Task: estimate the DFT (PBEsol) result for the band of the antisymmetric C-H stretch of CH2 bonded to two C (mixed with the antisymmetric C-H stretch of CH2 bonded to C and Si; one mode per cell) at the reacting site after the step O-H* + Si(nPr)Cl3 → O-Si(nPr)Cl2* + HCl on a-SiO2 terminated by OH at an areal density of 4.1 nm⁻² (1.5 nm² surface cell) (remark: not checked against measurements; one small patch, and a learned potential made the glass; the product may have lower forms).
Answer: infrared intensity (per cell, field normal to the surface) 0.8 km/mol

Task: estimate the rev-vdW-DF2 result for the band of the bend of SiH bonded to two Cl and Si (the lower in wavenumber of 2 such; one mode per cell) at the reacting site after the step SiH2Cl2(g) → SiHCl2* + H* (at the two atoms of one dimer (bare Si and bare Si)) on clean Si(001)-2×1 (2.4 nm² cell) (remark: not checked against measurements; the product may have lower forms).
Answer: infrared intensity (per cell, field normal to the surface) 71 km/mol